DFT results

crystal; symmetry; method; remark; result
LaCuSn; P63mc, #186; PET-MAD-S 1.6 (machine-learned potential); doubtful: it relaxed to a cell whose proportions differ from the given one's by over 8%; "C44 35.53 GPa; ν_VRH 0.283; longitudinal acoustic velocity (polycrystalline average) 3.923 km s⁻¹; transverse acoustic velocity vT in polycrystalline form 2.158 km s⁻¹; θD^el 244.6 K"
MgHf2Sn; P4/mmm; PET-MAD-S 1.6 (machine-learned potential); -; "C44 69.20 GPa; ν_VRH 0.257; longitudinal acoustic velocity (polycrystalline average) 4.036 km s⁻¹; transverse acoustic velocity vT in polycrystalline form 2.308 km s⁻¹; θD^el 276.7 K"
Sc2PdAu3; P4mm, #99; MACE-MPA-0 (machine-learned potential); -; "C44 59.33 GPa; ν_VRH 0.303"
MgZrIrGa; F-43m, #216; DFT-LDA; -; "C44 103.8 GPa; ν_VRH 0.348"
LiGaSn2O6; R3, #146; SevenNet-0+D3(BJ) (machine-learned potential); -; "C44 70.55 GPa; ν_VRH 0.286; longitudinal acoustic velocity (polycrystalline average) 6.232 km s⁻¹; transverse acoustic velocity vT in polycrystalline form 3.412 km s⁻¹; θD^el 507.8 K"
LaScAuSi2; I-4m2, #119; PET-MAD-S 1.6 (machine-learned potential); -; "C44 41.32 GPa; ν_VRH 0.271; longitudinal acoustic velocity (polycrystalline average) 4.535 km s⁻¹; transverse acoustic velocity vT in polycrystalline form 2.543 km s⁻¹; θD^el 306.2 K"
ScAuGaAl4; P4/mmm, #123; PET-MAD-S 1.6 (machine-learned potential); -; "C44 26.45 GPa; ν_VRH 0.333; longitudinal acoustic velocity (polycrystalline average) 4.917 km s⁻¹; transverse acoustic velocity vT in polycrystalline form 2.462 km s⁻¹; θD^el 315.3 K"
Zr4C2TeSe; P-6m2, #187; MACE-MPA-0 (machine-learned potential); -; "C44 96.67 GPa; ν_VRH 0.258; longitudinal acoustic velocity (polycrystalline average) 6.112 km s⁻¹; transverse acoustic velocity vT in polycrystalline form 3.489 km s⁻¹; θD^el 445.7 K"
Ti2TaNbC4; P4mm, #99; PET-MAD-S 1.6 (machine-learned potential); -; "C44 142.2 GPa; ν_VRH 0.211; longitudinal acoustic velocity (polycrystalline average) 7.723 km s⁻¹; transverse acoustic velocity vT in polycrystalline form 4.674 km s⁻¹; θD^el 697.5 K"
Cd4Hg3S6Se; R3m; PET-MAD-S 1.6+D3(BJ) (machine-learned potential); -; "C44 10.82 GPa; ν_VRH 0.400; longitudinal acoustic velocity (polycrystalline average) 3.520 km s⁻¹; transverse acoustic velocity vT in polycrystalline form 1.439 km s⁻¹; θD^el 164.2 K"
AgAuAl2O4; P-6m2, #187; PET-MAD-S 1.6 (machine-learned potential); -; "C44 25.39 GPa; ν_VRH 0.323"
KLaPo2; P63/mmc; PET-MAD-S 1.6 (machine-learned potential); -; "C44 16.26 GPa; ν_VRH 0.284; longitudinal acoustic velocity (polycrystalline average) 2.929 km s⁻¹; transverse acoustic velocity vT in polycrystalline form 1.610 km s⁻¹; θD^el 155.7 K"